DFT results

According to HSE06 on r2SCAN geometries, Sb dopant on the Si lattice site at the Shockley partial with 90° between its line and Burgers vector in cubic silicon (Fd3̄m) (Burgers vector 1/6⟨112⟩, line along ⟨110⟩, glide plane (111), core structure: glide set, with the single-period reconstruction, one defect per 15.4 Å of line) (remark: the same calculation in r2SCAN missed its lab check) has a binding energy to the dislocation (positive if they attract, charge +1) of 0.28 eV. At the r2SCAN level, Ni on Si's site at the C core of the basal 90° Shockley partial in SiC (P63mc) (4H polytype, Burgers vector 1/3⟨1-100⟩, line along ⟨11-20⟩, glide plane (0001), core structure: glide set, with the double-period reconstruction, one defect per 12.3 Å of line) (remark: this method missed its lab check in Si) shows a binding energy to the dislocation (positive if they attract, charge -1) of 1.16 eV, a binding energy to the dislocation (positive if they attract, charge 0) of 1.41 eV and a binding energy to the dislocation (positive if they attract, charge -2) of 1.03 eV.